compound, symmetry, system, functional, remark, surface energy γ [J m⁻²]
ordered CdS0.6Se0.2Te0.2, Imm2, "(100) slab, 6.4 Å film", GGA-PBEsol, -, 0.38
Ag1 Cd1, Pm-3m, "(110) slab, 7.0 Å film", PET-MAD-S 1.6 (machine-learned potential), -, 0.80
Cu3 O6 Sr2 Y1, P4/mmm, "(101) slab, 10.7 Å film", MACE-MPA-0 (machine-learned potential), -, 0.79
Ge1 Sc2 Te4, I-4m2, "(100) slab, 5.8 Å film", DFT-LDA, doubtful: it includes the strain energy of another functional's geometry, 0.34
Pt2 Rh2 Ti3, C2/m, "(001) slab, 18.8 Å film", BLYP, doubtful: it includes the strain energy of another functional's geometry, 1.17
MoNi2, Cmcm, "(001) surface, 8.3 Å film", WC, doubtful: it includes the strain energy of another functional's geometry, 2.56
Ga1 Mg1 Nb1 Os1, F-43m, "(110) slab, 11.0 Å film", MS1, doubtful: it includes the strain energy of another functional's geometry, 2.04
Ir3 W1, Pm-3m, "(111) slab, 8.9 Å film", GGA-PBEsol, -, 2.67
Ba1 Ca2 Sn1, Cmcm, "(001) slab, 4.5 Å film", r2SCAN+SOC, -, 0.58
Pd5 Sc4 Zr1, P4/mmm, "(110) slab, 6.8 Å film", r²SCAN, -, 1.28
Ca2 N5 W2, C2/m, "(001) slab, 17.1 Å film", GGA-PBEsol, -, 0.77
Mo3 Ta4, C2/m, "(100) slab, 15.2 Å film", optB86b-vdW, doubtful: it includes the strain energy of another functional's geometry, 3.23